With r²SCAN, we obtain for Rb5AlO4 (Pnma) an average volume per atom of 22 Å3/atom.
With GGA-PBEsol, we obtain for Zr₂CN (Fd-3m) a bulk elastic modulus of 253 GPa.